First-principles data

Compound & Symmetry & System & Method & Remark & Result \\
\hline
SnSb (tin antimonide) & - & (100) slab, approximately 9 Å thick, with Ge on the outermost Sn sites & DFT-PBE & - & average distance from each atom to its closest neighbor 2.997 Å; vertical distance between the top and bottom atoms 5.849 Å; nearest-neighbour distance from a substitution site to the rest of the slab 2.964 Å \\
Sb2Se3 & - & sheet & DFT-r2SCAN & - & electron affinity (EA) 4.63 eV \\
Re3MoS3Se2Te3 & Cm & - & r2SCAN+D3(BJ)-ATM & doubtful: it includes the strain energy of another functional's geometry & ΔHf -0.31 eV atom⁻¹ \\
(100)-oriented BaCoNiAs2 surface & I-4m2 & 4.0 Å thick film & DFT-PBEsol & - & average distance from each atom to its closest neighbor 2.420 Å; film thickness (nucleus to nucleus) 2.985 Å; min. internuclear distance 2.225 Å \\